compound	system	method	remark	result
amorphous Zr18.18Al18.18O63.64 (at.%)	point defect Si_{O}, site-averaged	HSE	this method failed its lab check; a learned potential made the glass; only 3 of 6 sites gave a value	effective on-site correlation energy U at charge 0 1.19 eV
amorphous Si36.36N18.18O45.45 (at.%)	point defect Te_{Si}	HSE	this method failed its lab check in oxides; a learned potential made the glass; HSE06 spreads holes too much in silica; often metastable	standard deviation of the thermodynamic transition level ε(+2/+1) with respect to the VBM, over sites 0.54 eV
W56Cu39P5 glass	-	r²SCAN	a learned potential made the glass; some cells are partly ordered	mass density ρ_m 14.9 g/cc
amorphous LaAlO3	interstitial C	HSE	this method missed its lab check; a learned potential made the glass; only 3 of 6 sites gave a value; often inside a band	standard deviation of the vertical +2 → +3 trap level above the valence band edge, taken over sites 0.10 eV
amorphous In11Sb34Te55	-	r²SCAN+rVV10	a learned potential made the glass; this method failed its lab check; its conductivities tend to be low	κ_AF(300 K) 0.159 W m⁻¹ K⁻¹; thermal diffusivity κ/(ρc) at 300 K 0.137 mm²/s
amorphous (In2O3)0.354(Ga2O3)0.22(GeO2)0.425	-	r²SCAN+rVV10	a learned potential made the glass	dens. 5.761 g/cc; elastic modulus 100.901 GPa; mean cationic coordination number ⟨CN⟩ 5.113; bond length averaged over all bonds 2.005 Å; per-atom formation energy -1.835 eV atom⁻¹
amorphous Zr57Si26Hf17 oxide	-	r²SCAN+rVV10	a learned potential made the glass	phonon heat capacity C_v(500 K) in the harmonic approximation 0.532 J/(g K); phonon heat capacity C_v(600 K) in the harmonic approximation 0.554 J/(g K)
amorphous Zr33.33O66.67 (at.%)	point defect Ga_{Zr}, site-averaged	HSE	this method missed its lab check; a learned potential made the glass; only 2 of 6 sites gave a value	vertical transition level (-2 → -3) relative to the valence band maximum 5.24 eV; vertical CTL (-2 → -3) depth from the CBM -0.08 eV
amorphous Si70Ca24Al6 oxynitride with 68% N	-	r²SCAN+rVV10	a learned potential made the glass; this method failed its lab check; its conductivities tend to be low	Allen–Feldman κ at 600 K 1.25 W m⁻¹ K⁻¹
amorphous Ge34Sb34Se32	-	r²SCAN+rVV10	a learned potential made the glass; its conductivities tend to be high	Cahill-Pohl lower limit to the thermal conductivity at 300 K 0.36 W m⁻¹ K⁻¹; high-temperature k_min from the Cahill model 0.37 W m⁻¹ K⁻¹; longitudinal sound speed c_L 2.89 km/s; transverse sound velocity 1.64 km/s
amorphous Al55La32Si13 oxide	-	r²SCAN+rVV10	a learned potential made the glass	dens. 4.288 g/cc; elastic modulus 96.333 GPa; mean cationic coordination number ⟨CN⟩ 5.154; bond length averaged over all bonds 2.094 Å; per-atom formation energy -3.394 eV atom⁻¹
amorphous SiO2	Hf on Si's site, mean over sites	r²SCAN	the same calculation in HSE06 failed its lab check; a learned potential made the glass; only 2 of 6 sites gave a value	transition level ε(+/0) measured from the VBM -0.30 eV
amorphous Al42.86N14.29O42.86 (at.%)	point defect O_{i}	HSE	this method missed its lab check in oxides; a learned potential made the glass; only 3 of 6 sites gave a value	standard deviation of the vertical +1 → 0 trap level above the valence band edge, taken over sites 0.31 eV; standard deviation of the vertical 0 → +1 trap level above the valence band edge, taken over sites 0.70 eV; standard deviation of the vertical -1 → -2 trap level above the valence band edge, taken over sites 0.20 eV
amorphous Ge28Te72	-	r²SCAN+rVV10	a learned potential made the glass; this method failed its lab check; its conductivities tend to be low	κ_AF(300 K) 0.133 W m⁻¹ K⁻¹; thermal diffusivity κ/(ρc) at 300 K 0.113 mm²/s
amorphous Hf0.77Si0.23O1.24N0.507	-	r²SCAN+rVV10	a learned potential made the glass	Cahill-Pohl lower limit to the thermal conductivity at 300 K 0.93 W m⁻¹ K⁻¹; high-temperature k_min from the Cahill model 1.0 W m⁻¹ K⁻¹; longitudinal sound speed c_L 4.82 km/s; transverse sound velocity 2.55 km/s
amorphous Ta28.57O71.43 (at.%)	point defect H_{O}, mean across sites, Fermi energy at the valence band edge, with molecular H2 and molecular O2 as reference states	HSE	this method failed its lab check; a learned potential made the glass	defect formation energy (q = +1) 0.71 eV; defect formation energy (q = 0) 5.07 eV; defect formation energy (q = -1) 9.56 eV
amorphous (La2O3)0.427(Ta2O5)0.162(HfO2)0.291(Bi2O3)0.12	-	r²SCAN+rVV10	a learned potential made the glass	phonon heat capacity C_v(500 K) in the harmonic approximation 0.331 J/(g K); phonon heat capacity C_v(600 K) in the harmonic approximation 0.340 J/(g K)
amorphous In38Sn34W18Si10 oxide	-	r²SCAN+rVV10	a learned potential made the glass; this method failed its lab check; its conductivities tend to be low	Allen–Feldman κ at 600 K 0.719 W m⁻¹ K⁻¹
amorphous C79H21 (at.%, 2.171 g/cm3)	-	r²SCAN+rVV10	a learned potential made the glass; this method failed its lab check; its conductivities tend to be low	Allen–Feldman κ at 600 K 2.13 W m⁻¹ K⁻¹
amorphous (SiO2)0.649(Y2O3)0.243(Al2O3)0.108	-	r²SCAN+rVV10	a learned potential made the glass	phonon heat capacity C_v(500 K) in the harmonic approximation 0.733 J/(g K); phonon heat capacity C_v(600 K) in the harmonic approximation 0.771 J/(g K)
amorphous (In2O3)0.818(WO3)0.182	-	r²SCAN+rVV10	a learned potential made the glass	phonon heat capacity C_v(100 K) in the harmonic approximation 0.162 J/(g K); phonon heat capacity C_v(150 K) in the harmonic approximation 0.232 J/(g K); phonon heat capacity C_v(200 K) in the harmonic approximation 0.285 J/(g K); phonon heat capacity C_v(250 K) in the harmonic approximation 0.323 J/(g K); phonon heat capacity C_v(300 K) in the harmonic approximation 0.351 J/(g K); phonon heat capacity C_v(400 K) in the harmonic approximation 0.385 J/(g K)
amorphous Hf18Ti7Te75 oxide	-	r²SCAN	a learned potential made the glass	static relative permittivity 18.949
amorphous Ge6As6Sb13Se75	-	r²SCAN with HSE06's shift	a learned potential made the glass	n(1550 nm) 2.897
Fe64Si11B25 glass	-	r²SCAN	a learned potential made the glass	dens. 6.807 g/cc; mean number of nearest neighbours 11.785; bond length averaged over all bonds 2.423 Å; per-atom formation energy -0.050 eV atom⁻¹